DFT results

r2SCAN+rVV10 predicts that a surface O atom (bonded to 3 Ru, and to Mo of the adsorbate; 0.2 Å above the adsorbate-free surface's top heavy atom) beside intact adsorbed Mo(NtBu)2(NMe2)2 on Ru(0001) with one hcp-bound O atom per four top-layer Ru atoms (2×2 periodicity) (coverage 0.57 per nm²) has a minimum bond distance r$_{min}$(O–Ru) of 2.06 angstrom, a longest O-Ru bond distance of 2.16 angstrom and a surface–adsorbate O–Mo bond length of 2.04 angstrom.